First-principles data

DD-PBE0 predicts that F on O's site in amorphous In-Ga-Zn oxide (In:Ga:Zn = 1:2:1) (at an O site originally bonded to Ga at 1.95 Å, Ga at 1.98 Å, Zn at 2.03 Å, In at 2.16 Å) (remark: a learned potential made the glass; not checked against measurements; one site in one model; one of its charges may have a lower form; the ion has left its site, so it's more like an interstitial near a neutral vacancy) has a transition level below conduction band (+1/-1) of -0.41 eV.
HSE06 (relaxed in HSE06) gives amorphous InGaZnO4 containing an O_i defect (site hosting a peroxide (O₂²⁻) unit at defect charge 0, one O lying 1.95 and 2.16 Å from two Ga atoms, the other 1.99 Å from Zn and 2.03 Å from Ga) (remark: a learned potential made the glass; not checked against measurements, and a related check on crystals missed; the RPA puts such levels lower in energy; one site in one model; includes a lasting rearrangement of the glass) a transition level below conduction band (0/-2) of 0.64 eV.
HISS predicts that vacant O site in amorphous In–Ga oxide (In:Ga = 1:1) (structure 7, 180 atoms per cell) (remark: a learned potential made the glass; not checked against measurements) has a transition level below conduction band (+2/0, between each charge's most stable site) of 0.00 eV.
hybrid DFT (HSE06) gives interstitial O in amorphous Ga2O3 (at a site where it rests at charge 0 as a peroxide ion, with O bonded to Ga at 1.93 Å, Ga at 1.95 Å, and O bonded to Ga at 1.93 Å) (remark: a learned potential made the glass; not checked against measurements, and a related check on crystals missed; the RPA puts such levels lower in energy; one site in one model; includes a lasting rearrangement of the glass) a transition level below conduction band (0/-2) of 1.61 eV.
DD-PBE0 predicts that vacant O site in amorphous In–Ti oxide (In:Ti = 5:1) (averaged over sites) (remark: a learned potential made the glass; not checked against measurements; single trapped electrons weren't searched, and may be lower in hybrids; leaves out sites that trap nothing, so probably too deep for the whole film; some of its traps are shallow in r2SCAN, and may ionise in a larger cell) has a transition level below conduction band (+2/0) of -0.12 eV, a transition level below conduction band (+2/0, after any downhill hop at each charge) of -0.22 eV and a transition level below conduction band (+2/0, with both charges kept at one site) of 0.33 eV.
hybrid DFT (HSE06) gives H_i in a-In-Sn-Zn-O (In:Sn:Zn = 3:1:2) (mean value over samples) (remark: a learned potential made the glass; not checked against measurements; the RPA puts such levels lower in energy) a transition level below conduction band (+1/-1, between each charge's most stable site, counting only the hydride at -1) of -1.22 eV.
HSE06 (relaxed in HSE06) predicts that self-trapped holes (a peroxide at charge +2) in amorphous Ga-Zn oxide (Ga:Zn = 5:1) (VBM-site average) (remark: a learned potential made the glass; not checked against measurements, and a related check on crystals missed) has a transition level below conduction band (+2/0) of 2.57 eV, a transition level below conduction band (+2/+1) of 2.28 eV, a transition level below conduction band (+1/0) of 2.86 eV, a transition level above valence band (+2/0) of 0.89 eV, a transition level above valence band (+2/+1) of 1.18 eV and a transition level above valence band (+1/0) of 0.59 eV.
DD-RSH-CAM predicts that interstitial As in B-Nb2O5 (C2/c) (remark: a lower state may be missing; this method missed its lab check) has a transition level below conduction band (+3/+2) of 0.65 eV and a transition level below conduction band (+2/-1) of 0.64 eV.
DFT (r2SCAN) predicts that H interstitial in an amorphous In-Hf mixed oxide (In:Hf = 5:1 by moles of metal) (structure 5, 155 atoms per cell) (remark: a learned potential made the glass; not checked against measurements; the RPA puts such levels lower in energy) has a transition level below conduction band (+1/-1, between each charge's most stable site, counting only the hydride at -1) of -0.95 eV and a transition level below conduction band (+1/-1, between each charge's most stable site) of -0.75 eV.
DD-PBE0 gives H interstitial in an amorphous Sn-Zn mixed oxide (Sn:Zn = 1:2 by moles of metal) (structure 6, 154 atoms per cell) (remark: a learned potential made the glass; not checked against measurements) a transition level below conduction band (+1/-1, between each charge's most stable site, counting only the hydride at -1) of -0.36 eV and a transition level below conduction band (+1/-1, between each charge's most stable site) of -0.16 eV.
DD-PBE0 gives H interstitial in an amorphous Ga-Sn mixed oxide (Ga:Sn = 1:1 by moles of metal) (averaged over sites) (remark: a learned potential made the glass; not checked against measurements; some of its traps are shallow in r2SCAN, and may ionise in a larger cell) a transition level below conduction band (+1/-1) of -0.06 eV and a transition level below conduction band (+1/-1, after any downhill hop at each charge) of -0.04 eV.
DFT (r2SCAN) predicts that the N-for-O substitution in amorphous In-Zn oxide with 5 In to every 1 Zn (O site, first coordination shell in the undefected structure: 3 In at 2.04, 2.07, 2.11 Å) (remark: a learned potential made the glass; not checked against measurements, and a related check on crystals missed; a single hole may be bound too weakly; one site in one model; includes a lasting rearrangement of the glass) has a transition level below conduction band (0/-1) of -0.23 eV and a transition level above valence band (0/-1) of 1.03 eV.
hybrid DFT (HSE06) predicts that the F-for-O substitution in amorphous Ga-Zn oxide with 1 Ga to every 5 Zn (O site, original bond lengths 1.87 Å (Ga) and 2.02, 2.03, 2.12 Å (Zn)) (remark: a learned potential made the glass; not checked against measurements; one site in one model; one of its charges may have a lower form; the ion has left its site, so it's more like an interstitial near a neutral vacancy; includes a lasting rearrangement of the glass) has a transition level below conduction band (+1/-1) of -0.64 eV.
hybrid DFT (HSE06) gives interstitial O in amorphous In2O3 (at a site where it rests at charge 0 as a peroxide ion, with O bonded to In at 2.15 Å, In at 2.40 Å, and O bonded to In at 2.20 Å, In at 2.23 Å, In at 2.26 Å) (remark: a learned potential made the glass; not checked against measurements, and a related check on crystals missed; a single hole may be bound too weakly; one site in one model; a lower form of another sort isn't counted) a transition level below conduction band (-1/-2) of 1.13 eV and a transition level above valence band (-1/-2) of 0.78 eV.
HSE06 (relaxed in HSE06) gives O interstitial in an amorphous Ga-Zn mixed oxide (Ga:Zn = 1:2 by moles of metal) (site stable as a peroxide ion at charge 0, where one O sits 1.96 Å from Zn and 1.98 Å from Ga and the other 1.89 Å from Ga and 2.08 Å from Zn) (remark: a learned potential made the glass; not checked against measurements, and a related check on crystals missed; one site in one model) a transition level below conduction band (0/-1) of 1.70 eV, a transition level below conduction band (-1/-2) of 1.63 eV, a transition level above valence band (0/-2) of 1.13 eV, a transition level above valence band (0/-1) of 1.10 eV and a transition level above valence band (-1/-2) of 1.17 eV.
HSE06 (relaxed in HSE06) gives interstitial H in amorphous In-Al-Zn oxide (In:Al:Zn = 3:1:2) (154-atom sample no. 5) (remark: a learned potential made the glass; not checked against measurements; the RPA puts such levels lower in energy) a transition level below conduction band (+1/-1, between each charge's most stable site, counting only the hydride at -1) of -0.88 eV and a transition level below conduction band (+1/-1, between each charge's most stable site) of -0.55 eV.
DD-PBE0 predicts that H_i in a-In-Ga-Zn-O (In:Ga:Zn = 1:3:2) (averaged over sites) (remark: a learned potential made the glass; not checked against measurements) has a transition level below conduction band (+1/-1, counting only the hydride at -1) of -0.14 eV.